Computed values

Formula; Method; Remark; Minimum energy thermochemically required for the reaction at 0 K [eV]
gas-phase dissociative ionization e⁻ + Nb(NtBu)(NEt2) → Nb(NEt2)⁺ (rearranged) + NtBu + 2 e⁻; B2GP-PLYP-D3(BJ)//ωB97X-D3(BJ); "not checked against measurements; a ground state's spin is unsure"; 11.07
gas-phase dissociative ionization e⁻ + AsH2(tBu) → AsH(tBu) + H⁺ + 2 e⁻; r²SCAN-D4//ωB97X-D3(BJ); not checked against measurements; 16.64
the gas-phase dissociative electron attachment e⁻ + MnO2F → MnOF + O⁻; PBE0-D3(BJ)//ωB97X-D3(BJ); "not checked against measurements; a ground state's spin is unsure"; 1.97
dissociative electron ionisation of an isolated WOCl4 molecule giving neutral WOCl3, Cl⁺ and 2 outgoing electrons; PBE0-D3(BJ)//ωB97X-D3(BJ); not checked against measurements; 15.91
the gas-phase dissociative ionization e⁻ + TaCl4(OAc) → TaCl4 + OAc⁺ (rearranged) + 2 e⁻; ωB97M-V//ωB97X-D3(BJ); not checked against measurements; 11.92
gas-phase dissociative electron attachment e⁻ + Au(PMe3) → Au⁻ + PMe3; CCSD(T)//ωB97X-D3(BJ); not checked against measurements; -0.89
gas-phase ion-pair formation e⁻ + GaMe(OMe)2 → GaMe(OMe)⁺ + OCH3⁻ + e⁻; B2GP-PLYP-D3(BJ)//ωB97X-D3(BJ); not checked against measurements; 8.92
reaction SnH(NH2)3(g) + e⁻ → SnH(NH2)2⁺(g) + NH2(g) + 2e⁻; CCSD(T)//ωB97X-D3(BJ); not checked against measurements; 9.85
reaction Li(OH)(g) + e⁻ → Li⁻(g) + OH(g); PBE0-D3(BJ)//ωB97X-D3(BJ); not checked against measurements; 3.61
gas-phase dissociative electron attachment e⁻ + SeCl(NMe2) → SeCl⁻ + NMe2; CCSD(T)//ωB97X-D3(BJ); not checked against measurements; -0.04
gas-phase dissociative ionization e⁻ + RhMe(CO)4 → RhMe(CO)3⁺ + CO + 2 e⁻; B2GP-PLYP-D3(BJ)//ωB97X-D3(BJ); not checked against measurements; 9.23
dissociative electron ionisation of an isolated AsH3 molecule giving neutral AsH2, H⁺ and 2 outgoing electrons; ωB97M-V//ωB97X-D3(BJ); -; 16.55